Formula, Space group, Method, Workfunction [eV]
L12 Rh3Sc(211) surface, -, r²SCAN+rVV10, 4.20
Au2La6N(10-2) surface, "P21/c, #14", r2SCAN, 2.79
TaHfSi(011) surface, "Fmmm, #69", r2SCAN, 3.77
Ta2FeS6(0001) surface, "P-31m, #162", r²SCAN+rVV10, 5.65